First-principles data

With DFT-r2SCAN, we obtain for Sc2CoGaC (space group P4/mmm) an ε_1 at 633 nm of 2.7 and a dielectric loss factor ε″ at 633 nm wavelength of 20. With r2SCAN+rVV10, we obtain for KBiP2S7 (space group P2_1/c) an effective hole mass along a direction tilted 10° from the c axis of 3.2 m_e, a hole mass along the b-axis of 3.5 m_e and a hole effective mass at 10 degrees from the direction perpendicular to the bc plane of 9.2 m_e. With DFT-r2SCAN, we obtain for Mg3In2Sn (space group P4/mmm) a spectral width of the indefinite-permittivity range of 0.18 eV and a mean imaginary dielectric constant ε₂ due to interband transitions at wavelengths of 800 to 2500 nm of 25. With r2SCAN+rVV10, we obtain for PmSI (space group R-3m) (remark: 4f levels left out) an E_hull of 0.0 meV atom⁻¹, a crystal density of 5.07 g/cc and a formation energy with SOC of -2.073 eV/atom. Calculations on HfTiSbAs (space group P-3m1) with DFT-r2SCAN yield a bulk modulus K of 115 GPa. With DFT-r2SCAN, we obtain for SrLaScO4 (space group Cmc2_1) an unsigned quadrupole coupling constant (QCC) of La of 72.8 MHz, a maximum lanthanum nuclear quadrupole resonance (NQR) frequency of 15.4 MHz, an EFG V_zz (Sc) of 3.80 ×10²¹ V/m², an electric field gradient asymmetry η at the scandium nucleus of 0.48, an unsigned quadrupole coupling constant (QCC) of Sc of 20.2 MHz and a maximum scandium nuclear quadrupole resonance (NQR) frequency of 4.23 MHz. Calculations on Sc6C3Se2 (space group C2/m) with DFT-r2SCAN yield a magnetic moment per atom of 0.09 μB/atom. Calculations on ScMo2Mn9 (space group C2) with DFT-r2SCAN yield a resistivity–mean free path product along the worst axis of 81.9 ×10⁻¹⁶ Ω m².